Simulation summary

When ThRhIn5 (space group P4/mmm) is calculated with DFT-PBEsol, the phonon-limited resistivity along the most conductive direction at 300 K is 13.07 μΩ cm, the ratio of the largest to the smallest principal resistivity is 1.88, the electron-phonon resistivity at 77 K in the Ziman approximation is 3.08 μΩ cm, the phonon-limited (1/ρ)(dρ/dT) at T = 300 K is 0.35 % per K, the Drude transport lifetime τtr at T = 300 K is 12.1 fs and the plasma frequency (PBEsol) is 5.12 eV.

When Ti2AlC MAX phase (space group P63/mmc) is calculated with DFT-PBEsol, the phonon-limited resistivity along the most conductive direction at 300 K is 8.47 μΩ cm, the ratio of the largest to the smallest principal resistivity is 4.04, the electron-phonon resistivity at 77 K in the Ziman approximation is 0.68 μΩ cm, the phonon-limited (1/ρ)(dρ/dT) at T = 300 K is 0.45 % per K, the Drude transport lifetime τtr at T = 300 K is 29.8 fs and the plasma frequency (PBEsol) is 3.81 eV.

We ran DFT-r2SCAN on LiNi intermetallic (space group P-6m2) and found that its phonon-limited resistivity along the most conductive direction at 300 K is 4.18 μΩ cm, its ratio of the largest to the smallest principal resistivity is 5.18, its phonon-limited resistivity at 77 K from the Ziman formula (r2SCAN) is 0.68 μΩ cm, its temperature coefficient of the phonon-limited resistivity at 300 K in r2SCAN is 0.38 % per K, its electron transport lifetime τtr at 300 K (Drude model, r2SCAN) is 28.3 fs and its r2SCAN plasma frequency is 5.50 eV.

When the tantalum telluride Ta2Te (space group P4/nmm) is calculated with DFT-r2SCAN, the phonon-limited resistivity along the most conductive direction at 300 K is 182.55 μΩ cm, the ratio of the largest to the smallest principal resistivity is 3.99, the phonon-limited resistivity at 77 K from the Ziman formula (r2SCAN) is 48.01 μΩ cm, the temperature coefficient of the phonon-limited resistivity at 300 K in r2SCAN is 0.35 % per K, the electron transport lifetime τtr at 300 K (Drude model, r2SCAN) is 4.1 fs and the r2SCAN plasma frequency is 2.23 eV.

We ran DFT-PBEsol on the bismuth thorium telluride BiThTe (space group P4/nmm) and found that its phonon-limited resistivity along the most conductive direction at 300 K is 11.14 μΩ cm, its ratio of the largest to the smallest principal resistivity is 14.25, its electron-phonon resistivity at 77 K in the Ziman approximation is 3.46 μΩ cm, its phonon-limited (1/ρ)(dρ/dT) at T = 300 K is 0.34 % per K, its Drude transport lifetime τtr at T = 300 K is 15.6 fs and its plasma frequency (PBEsol) is 4.41 eV.

We ran DFT-PBEsol on Heusler YMgZn2 and found that its phonon-limited resistivity along the most conductive direction at 300 K is 11.69 μΩ cm, its ratio of the largest to the smallest principal resistivity is 1.00, its electron-phonon resistivity at 77 K in the Ziman approximation is 2.06 μΩ cm, its phonon-limited (1/ρ)(dρ/dT) at T = 300 K is 0.36 % per K, its Drude transport lifetime τtr at T = 300 K is 13.8 fs and its plasma frequency (PBEsol) is 5.51 eV.

When SrPt3Be2 intermetallic (space group P6/mmm) is calculated with DFT-r2SCAN, the phonon-limited resistivity along the most conductive direction at 300 K is 4.16 μΩ cm, the ratio of the largest to the smallest principal resistivity is 4.29, the phonon-limited resistivity at 77 K from the Ziman formula (r2SCAN) is 1.44 μΩ cm, the temperature coefficient of the phonon-limited resistivity at 300 K in r2SCAN is 0.38 % per K, the electron transport lifetime τtr at 300 K (Drude model, r2SCAN) is 16.3 fs and the r2SCAN plasma frequency is 5.94 eV.

We ran DFT-r2SCAN on B19 WIr (space group Pmma) and found that its phonon-limited resistivity along the most conductive direction at 300 K is 11.71 μΩ cm.